First-principles data

Crystal & Theory & Remark & 0 K thermochemical threshold energy [eV] \\
\hline
electron-attachment-induced cleavage of vapor-phase SeCl$_{2}$ into neutral SeCl and the atomic chlorine anion & r²SCAN-D4//ωB97X-D3(BJ) & not checked against measurements & -1.06 \\
the gas-phase ion-pair formation e⁻ + InMe2(NMe3) → InMe2⁻ + NMe3⁺ + e⁻ & r²SCAN-D4//ωB97X-D3(BJ) & not checked against measurements & 6.98 \\
gas-phase dissociative electron attachment e⁻ + ScCl2(OiPr) → ScCl2⁻ + OiPr & PBE0-D3(BJ)//ωB97X-D3(BJ) & not checked against measurements & 3.58 \\
dissociative electron attachment to gas-phase SiF$_{2}$BrI yielding SiFBrI⁻ + F & r²SCAN-D4//ωB97X-D3(BJ) & not checked against measurements & 3.52 \\
the gas-phase dissociative ionization e⁻ + InH3(AsH3) → InH3 + AsH3⁺ + 2 e⁻ & CCSD(T)//ωB97X-D3(BJ) & not checked against measurements & 10.00 \\
gas-phase dissociative electron attachment e⁻ + Si(nPr)Cl2 → SiCl2⁻ + nPr & CCSD(T)//ωB97X-D3(BJ) & not checked against measurements & 0.75 \\
dissociative ionization of gaseous InF$_{2}$(OH) by electron impact to give InF$_{2}$ + OH⁺ + 2 e⁻ & CCSD(T)//ωB97X-D3(BJ) & not checked against measurements & 16.42 \\
gas-phase dissociative electron attachment e⁻ + Si(OtBu) → Si⁻ + OtBu & B2GP-PLYP-D3(BJ)//ωB97X-D3(BJ) & not checked against measurements & 3.39 \\
dissociative ionization of gaseous Co(CO)(NO)(N$_{2}$) by electron impact to give Co(CO)(NO) + N$_{2}$⁺ + 2 e⁻ & r²SCAN-D4//ωB97X-D3(BJ) & not checked against measurements & 16.53 \\
gas-phase dissociative electron attachment e⁻ + Rh(allyl)2 → Rh(allyl) + allyl⁻ & PBE0-D3(BJ)//ωB97X-D3(BJ) & not checked against measurements & 2.14 \\
gas-phase dissociative electron attachment e⁻ + Si(iPr)3 → Si(iPr)2⁻ + iPr & B2GP-PLYP-D3(BJ)//ωB97X-D3(BJ) & not checked against measurements & 1.69 \\
dissociative electron attachment to gas-phase ZrCl$_{2}$(OH)$_{2}$ yielding ZrCl(OH)$_{2}$⁻ + Cl & PBE0-D3(BJ)//ωB97X-D3(BJ) & not checked against measurements & 4.48 \\
gas-phase reaction e + GeH$_{2}$(CF$_{3}$) → GeH$_{2}$⁺ + CF$_{3}$ + 2e (dissociative ionization, cation as a weakly bound fragment complex) & r²SCAN-D4//ωB97X-D3(BJ) & not checked against measurements & 11.03 \\
process SnFBr$_{2}$(g) + e⁻ → SnBr$_{2}$(g) + F⁺(g) + 2e⁻ & r²SCAN-D4//ωB97X-D3(BJ) & not checked against measurements & 20.68 \\
reaction SiCl$_{2}$BrI(g) + e⁻ → SiCl$_{2}$I⁺(g) + Br(g) + 2e⁻ & B2GP-PLYP-D3(BJ)//ωB97X-D3(BJ) & not checked against measurements & 11.31 \\
the gas-phase dissociative ionization e⁻ + AlH2F → AlHF⁺ + H + 2 e⁻ & CCSD(T)//ωB97X-D3(BJ) & not checked against measurements & 11.31 \\